Calculations on an In atom (bonded to 6 O; 3.98 Å from the defect) at interstitial H (charge -1; as H on metal; nearest metals Zn at 1.6 Å, Zn at 1.7 Å, Zn at 2.9 Å, Zn at 3.1 Å and In at 3.3 Å) in low-density a-InGaZnO₄ (ρ = 5.53 g/cm³) with DFT-r2SCAN (remark: not checked against measurements; a learned potential made the glass; usually not the lowest form at this charge; without the cell's charged background, about 0.2 eV higher per unit of positive charge; with the core hole its sign may differ) yield an initial-state In 1s binding-energy shift (relative to its element's mean in the defect-free film) of 0.35 eV and an initial-state In 1s binding-energy shift (relative to the same atom without the defect) of -0.12 eV. Calculations on an In atom (bonded to 6 O; 2.75 Å from the defect) at interstitial H (charge +1; as a hydroxyl; nearest metals In at 2.4 Å, In at 2.6 Å, In at 2.8 Å, In at 2.9 Å and In at 3.4 Å) in amorphous In-Ga-Zn oxide (In:Ga:Zn = 3:1:2) with DFT-r2SCAN (remark: not checked against measurements; a learned potential made the glass; without the cell's charged background, about 0.2 eV higher per unit of positive charge; with the core hole its sign may differ) yield an initial-state In 1s binding-energy shift (relative to its element's mean in the defect-free film) of 0.17 eV and an initial-state In 1s binding-energy shift (relative to the same atom without the defect) of -0.09 eV. With DFT-r2SCAN, we obtain for an In atom (bonded to 4 O; to 5 O without the defect; 2.70 Å from the defect) at an O vacancy (charge +2; the missing O was bonded to 2 In, 1 Ga and 1 Zn; nearest metals In at 2.1 Å, Zn at 2.4 Å, Ga at 2.4 Å, In at 2.7 Å and In at 3.5 Å) in amorphous indium gallium zinc oxide with an atomic ratio of In:Ga:Zn = 2:1:1 (remark: not checked against measurements; a learned potential made the glass; the structure isn't a minimum in HSE06; without the cell's charged background, about 0.2 eV higher per unit of positive charge; with the core hole its sign may differ) an initial-state In 1s binding-energy shift (relative to its element's mean in the defect-free film) of 0.18 eV and an initial-state In 1s binding-energy shift (relative to the same atom without the defect) of 0.21 eV.